First-principles data

When the reaction Rh(acac)(cod)* → Rh(cyclo[CCH2CH2CHCHCH2CH2CH])(acac)* + H* on Rh(211) (acac: acetylacetonate, cod: 1,5-cyclooctadiene) is calculated with harmonic transition-state theory on rev-vdW-DF2 (remark: this method missed its lab check on barriers), the log10 of the forward rate coefficient in s⁻¹ at 200 °C is 11.4, the log10 of the forward rate coefficient in s⁻¹ at 300 °C is 11.8 and the log10 of the forward rate coefficient in s⁻¹ at 400 °C is 12.0.
When the reaction CH3OH* → CH3O* + H* on Ru(0001) precovered with 1.3 dmpd per nm² (1.59 nm² cell, dmpd: 2,4-dimethylpentadienyl) is calculated with harmonic transition-state theory on rev-vdW-DF2 (remark: this method missed its lab check on clean surfaces' barriers), the log10 of the forward rate coefficient in s⁻¹ at 200 °C is 9.0, the log10 of the forward rate coefficient in s⁻¹ at 300 °C is 9.6, the log10 of the forward rate coefficient in s⁻¹ at 400 °C is 10.1 and the log10 kb (s⁻¹ per site, unit coverages) at 300 °C is 3.8.
When scission of surface-bound CCHCHCHCO into surface-bound CHCHCHC and CO on Ir(100) is calculated with harmonic transition-state theory on RPBE//rev-vdW-DF2, the log10 of the forward rate coefficient in s⁻¹ at 200 °C is 11.0, the log10 of the forward rate coefficient in s⁻¹ at 300 °C is 11.3, the log10 of the forward rate coefficient in s⁻¹ at 400 °C is 11.6 and the log10 kb (s⁻¹ per site, unit coverages) at 300 °C is 0.3.